Q: What does HSE06 ΔSCF on r²SCAN+rVV10 geometries give for an N atom (in a molecule with no bond to the surface; bonded to 2 C and Si; accepting an H bond from O) of intact adsorbed SiMe3(NMe2) on OH-terminated amorphous InGaZnO4 (6.9 OH nm⁻²) (adsorbed at an areal density of 0.86/nm²) (remark: its lab check passed, but had no case like this; one small patch, and a learned potential made the glass; the surface is metastable, as it has a lower form)?
A: The N 1s core-level binding energy (CLBE, from the surface's pre-adsorption vacuum level, aligned to one measured peak) is 403.69 eV.

Task: estimate the r²SCAN on r²SCAN+rVV10 geometries result for an unsupported (001) nanosheet comprising 8 cationic layers of m-HfO2 (P21/c) (double-sided H2O adsorption, 2 per side per 26 Å² cell) (remark: not checked against measurements).
Answer: excess energy over the bulk monoclinic (P21/c) polymorph and free H2O molecules at 0 K -17.6 meV per cation

Task: estimate the PBE0-D3(BJ)//ωB97X-D3(BJ) result for gaseous Fe(CO)4(CNMe) (name: tetracarbonyl(methyl isocyanide)iron) (remark: not checked against measurements).
Answer: vertical detachment energy of the anion (weakly bound fragments) 3.26 eV

Task: estimate the r²SCAN+rVV10 result for polar orthorhombic Hf0.5Zr0.5O2 (space group 29) with cation-site Al at 6.25% and compensating O vacancies on 1.56% of the O sublattice (+2% biaxially strained (001) film, disorder represented by a single Hf15Zr15Al2O63 SQS, concerted polarization flip along the tetragonal pathway) (remark: the tetragonal structure is distorted).
Answer: mean anion displacement relative to the cations 0.405 Å and path-averaged Z* per anion -1.87 e